Mo9PtNiCu (space group P4mm), +2.4% biaxial strain in the (001) plane, other dimensions held / MACE-MPA-0 (machine-learned potential) / energy relative to the unstrained cell 25.18 meV/atom / mean in-plane stress, positive in tension 10.55 GPa
TiSiO4 (space group Cmmm), -3% biaxial strain in the (001) plane / rigid-ion Morse (force field) / energy relative to the unstrained cell 26.01 meV/atom / mean in-plane stress, positive in tension -15.61 GPa